DFT results

Q: What does AFQMC give for zinc tin nitride (ZnSnN₂) (R3̄m, No. 166)?
A: The crystal binding energy relative to isolated atoms is 3.495 eV per atom.

Q: What does r²SCAN+rVV10 give for intermetallic Ni₂PtAg₃Bi₆ (R3̄, No. 148)?
A: The DOS within ~0.4 eV of E_F is 0.368 states/eV per atom and the ΔE_mix vs. P3̄m1 PtAgBi₂ and P3̄m1 NiAgBi₂ is 1.228 meV/atom.

Q: What does DFT (r2SCAN) give for BaCaOTe (P6₃mc, No. 186)?
A: The electron effective mass m* is 0.38 mₑ.

Q: What does DFT (PBEsol) give for HgZn3Se2Te2 (Pm)?
A: The G_VRH is 21.51 GPa, the Young's modulus E in the Hill approximation is 56.89 GPa, the Poisson's ratio (Voigt–Reuss–Hill average) is 0.322, the v_L (polycrystal) is 3.604 km s⁻¹, the polycrystalline transverse sound velocity is 1.846 km s⁻¹ and the Debye temperature (elastic) is 206.2 K.

Q: What does AM05 give for ordered Hf₀.₇₅Zr₀.₂₅VSn (Amm2, No. 38) (remark: doubtful: it includes the strain energy of another functional's geometry)?
A: The ΔE_mix vs. I4/mmm HfVSn and I4/mmm ZrVSn is -0.120 meV/atom.

Task: estimate the r²SCAN+D3(BJ) result for cubic cadmium peroxide (Pa3̄, No. 205).
Answer: static relative permittivity 9.1

Task: estimate the DFT (r2SCAN) result for scandium gallium oxide (Sc₃GaO) (Pm3̄m, No. 221).
Answer: formation energy from the elements -1.66 eV per atom

Task: estimate the DFT (PBEsol) result for potassium silver titanium selenide (K₂Ag₂TiSe₄) (C222, No. 21).
Answer: lowest ω_opt(Γ) (< 0 if imaginary) 34.92 cm^-1, ⟨ε_∞⟩ 5.909 and long-wavelength index of refraction (isotropic average) 2.431

Q: What does DFT (PBEsol) give for TmBi₂Se₄Br (P4/mmm, No. 123)?
A: The volume per atom is 28.3 Å^3/atom.

Q: What does MACE-MPA-0 (machine-learned potential) give for zinc germanide (Zn₃Ge₅) (R3̄m, No. 166) (remark: doubtful: it relaxed to a cell whose proportions differ from the given one's by over 8%)?
A: The lowest ω_opt(Γ) (< 0 if imaginary) is -60.48 cm^-1.

Task: estimate the MS0 result for strontium manganese phosphide (SrMn₂P₂) (P3̄m1, No. 164).
Answer: maximum spin magnetic moment on a single atom 3.099 μ_B

Task: estimate the r²SCANh result for ordered AlP₀.₂₅As₀.₅Sb₀.₂₅ (I4̄, No. 82) (constrained to the Ga₄PAs₂Sb lattice).
Answer: calculated band gap E_g 1.84 eV

Task: estimate the DFT (r2SCAN) result for intermetallic NiPtAl₂ (P4/mmm, No. 123).
Answer: volume per atom 13.2 Å^3/atom

Task: estimate the BLYP result for lithium scandium lead oxide (LiScPb₂O₆) (R3, No. 146).
Answer: calculated E_g^dir 1.342 eV

Q: What does PET-OMAD-S (machine-learned potential) give for copper indium rhodium oxide (Cu₃In₂RhO₆) (C2/m, No. 12)?
A: The polycrystalline transverse sound velocity is 2.364 km s⁻¹ and the Debye temperature (elastic) is 338.5 K.

Q: What does DFT-LDA give for lanthanum palladium manganese germanide (LaPdMnGe₂) (I4̄m2, No. 119)?
A: The magnetic moment is 0.64 μB/atom.

Q: What does DFT (PBEsol) give for chromium tin oxide (CrSnO₂) (P6₃/mmc, No. 194) ((112̄0)-plane biaxial strain: +0.75%)?
A: The lowest ω_opt(Γ) (< 0 if imaginary) is 37.51 cm^-1.

Task: estimate the hybrid DFT (HSE06) result for ordered MgScMo₀.₅W₀.₅O₄ (C2/m, No. 12) (under 10 GPa) (remark: not the ground state; without LO-TO splitting).
Answer: highest optical phonon frequency at Γ 711 cm^-1

Q: What does DFT (PBEsol) give for intermetallic Ti₂TaNi (P4/mmm, No. 123) (constrained to the Ti₂MoNi lattice)?
A: The lowest ω_opt(Γ) (< 0 if imaginary) is 145.3 cm^-1.

Task: estimate the MACE-MPA-0 (machine-learned potential) result for intermetallic Nb₂Mn₃Sn (R3̄m, No. 166).
Answer: lowest ω_opt(Γ) (< 0 if imaginary) 113.2 cm^-1

Q: What does BEEF-vdW give for Ca2Cd2SiGe (Imma) (remark: doubtful: it includes the strain energy of another functional's geometry)?
A: The formation energy from the elements is -0.34 eV per atom.

Task: estimate the PBE0 result for nickel palladium silver oxide (NiPdAg₂O₄) (P2/m, No. 10).
Answer: calculated E_g^dir 2.712 eV

Q: What does DFT (r2SCAN) give for HfTa2WO10 (P4mm)?
A: The calculated band gap E_g is 1.89 eV.

Task: estimate the PET-MAD-S 1.6 (machine-learned potential) result for ordered CdSn₀.₅Si₀.₅As₂ (I4̄2m, No. 121).
Answer: lowest ω_opt(Γ) (< 0 if imaginary) 56.69 cm^-1, average lattice thermal conductivity at 300 K 7.535 W m-1 K-1, lattice thermal conductivity κ_⊥ (normal to c) at 300 K 8.116 W m-1 K-1, c-axis phonon thermal conductivity κ_ph at T = 300 K 6.373 W m-1 K-1 and average lattice thermal conductivity of the isotopically pure crystal at 300 K 7.697 W m-1 K-1

Q: What does DD-r²SCANH give for cubic perovskite strontium metasilicate (under 10 GPa)?
A: The calculated E_g^dir is 7.640 eV.

Task: estimate the optB88-vdW result for molybdenum monophosphide (MoP) (P6̄m2, No. 187) ((0001)-plane biaxial strain: +1%).
Answer: DOS within ~0.2 eV of E_F 0.449 states/eV per atom, average Fermi velocity 5.522 10⁵ m/s, unscreened plasma energy averaged over polarisation directions 5.182 eV, in-plane Drude plasma frequency 4.924 eV, bare c-axis plasma frequency ω_p,c 5.661 eV and orientationally averaged ρλ figure of merit 11.45 10⁻¹⁶ Ω m²

Q: What does SCAN+rVV10 give for HfZr2Ti6CN2 (Cm)?
A: The DOS within ~0.4 eV of E_F is 0.642 states/eV per atom and the ΔE_mix vs. C2/m Zr₃Ti₆CN₂ and C2/m Hf₃Ti₆CN₂ is -0.686 meV/atom.

Task: estimate the DFT (r2SCAN) result for ScZrCo4 (F-43m).
Answer: dimensionless electron–phonon coupling λ_el-ph 0.320 and mean free path l_e of conduction electrons at 300 K 3.230 nm

Task: estimate the DFT-LDA result for thallium tin triiodide (TlSnI₃) (R3̄, No. 148).
Answer: volume per atom 41.8 Å^3/atom

Q: What does DFT (PBEsol) give for ScSb₂O₄Cl (P4/mmm, No. 123)?
A: The electron effective mass m* is 0.25 mₑ.

Q: What does rVV10 give for ThSe2Cl2 (C2/m) (-1.5% biaxial strain in the (001) plane)?
A: The strain energy is 2.730 meV/atom and the mean biaxial stress (tension positive) is -0.993 GPa.

Q: What does DFT (PBEsol) give for barium sodium copper oxide (Ba₄NaCuO₆) (C2/m, No. 12)?
A: The Debye temperature (elastic) is 316.7 K.